{"formula": "AgAl3As2Se2", "sg": "P-4m2", "xc": "r²SCAN", "remark": "signs depend on the cell's orientation", "second-harmonic coefficient (d31) [pm/V]": 13.1}
{"formula": "SnAg2BaTeS3", "sg": "P1, #1", "xc": "r²SCAN", "remark": "signs depend on the cell's orientation", "second-harmonic coefficient (d22) [pm/V]": -26.7, "second-harmonic coefficient (d32) [pm/V]": 18.6, "second-harmonic coefficient (d23) [pm/V]": 16.7, "second-harmonic coefficient (d12) [pm/V]": 13.5, "second-harmonic coefficient (d13) [pm/V]": 7.41, "second-harmonic coefficient (d31) [pm/V]": -6.95}